Computed values

Task: estimate the HSE12s+SOC result for SiGeSb (P-3m1).
Answer: calculated band gap 0.00 eV

Task: estimate the optB88-vdW result for GeSi2C3 (P3m1).
Answer: calculated band gap 1.67 eV

Task: estimate the DFT (LDA) result for zinc-blende manganese mononitride.
Answer: calculated band gap 0.00 eV

Q: What does vdW-DF-cx give for Zn2SrBaO4 (Pmn21)?
A: The calculated band gap is 2.19 eV.

Q: What does DFT (r2SCAN) give for MgAgZn4Al6 (C2/m)?
A: The calculated band gap is 0.00 eV.

Q: What does rev-vdW-DF2 give for Hg2STe (P3m1)?
A: The calculated band gap is 0.00 eV.

Q: What does HISS give for ordered Sn0.3Si0.7 (I-4m2) (remark: doubtful)?
A: The calculated band gap is 0.27 eV.

Q: What does DFT-PBEsol give for ZnMoO4 (zinc molybdate) (C2/c)?
A: The calculated band gap is 2.52 eV.
In experiments on ZnMoO4 (wolframite, P2/c), the band gap is 3.22 eV.

Q: What does DFT (r2SCAN) give for LuB2C2 (P4/mbm)?
A: The calculated band gap is 0.00 eV.
Experimentally, LuB2C2 (phase not stated) has a band gap of 0 eV (a metal, no gap).

Task: estimate the SCAN+rVV10 result for Ba2SH2 (P-3m1).
Answer: calculated band gap 2.34 eV

Q: What does hybrid DFT (HSE06) give for SnSi2P3 (P1)?
A: The calculated band gap is 0.88 eV.

Q: What does DFT (r2SCAN) give for AlAgSe2O8 (C2/m)?
A: The calculated band gap is 2.20 eV.

Task: estimate the hybrid DFT (HSE06) result for BiSbO3 (Pna21).
Answer: calculated band gap 3.41 eV

Task: estimate the DFT (LDA) result for CoW3 (Pm-3n).
Answer: calculated band gap 0.00 eV

Q: What does DFT (r2SCAN) give for Ca4As2BrI (R-3m)?
A: The calculated band gap is 1.85 eV.

Task: estimate the hybrid DFT (HSE06) result for RbHI2 (C2/c) (on the lattice of CsHI2).
Answer: calculated band gap 4.65 eV